Computed values

AM05+SOC gives neodymium monotelluride [#225] a net moment of 1.87 μB/atom. PBEsol predicts that FeMnO2 [C2/m] (remark: doubtful) has a density of states within about 0.4 eV of the Fermi level of 0.697 states/eV per atom.